[an optimally tuned hybrid with spin-orbit coupling] chalcopyrite copper gallium diselenide (I-42d): computed band gap = 1.43 eV [lab value: band gap = 1.67 eV (chalcopyrite, direct)]
[r²SCAN] Mn2FeGaN (C2/m), (110) surface: adsorption energy of H by r2SCAN = -0.23 eV, adsorption energy of O by r2SCAN = -0.42 eV, adsorption energy of H less that of O by r2SCAN = 0.19 eV
[HSE] BeCu2SiTe4 (I-4): computed least direct gap = 1.71 eV, computed band gap with spin-orbit coupling = 1.16 eV
[HSE] silver hexafluorosilicate (P-3m1): computed band gap = 4.50 eV
[r²SCAN] RuTa8 (I4/mmm): surface energy of the lowest termination of the easiest face = 2.60 J/m²
[r²SCAN+rVV10] Bi3Ag(0 1 0) surface (Imm2): surface energy = 0.41 J/m2
[GGA-PBEsol] Ir6Sr4O19 (I23), neutral V_O defect, O-rich regime: formation energy = 1.39 eV
[HSE] IrTi15Cu8O40 (P1) (remark: the magnetic order is undecided): magnetic moment = 0.02 μB/atom